Computed values

PtV2S4Se2 [C2/m] (on the lattice of PtNb2S4Se2) was studied in HSE06+D3(BJ), where its calculated bandgap equals 0.00 eV.
Sr2Ca2Bi2S [I4/mmm] (uniaxially strained by -1.5% along [001]) was studied in GW (G0W0@HSE06), where its calculated bandgap equals 1.37 eV.